Simulation summary

Q: What does r²SCAN give for Y2Te2Se (space group R-3m)?
A: The atomic volume is 33 Å3/atom.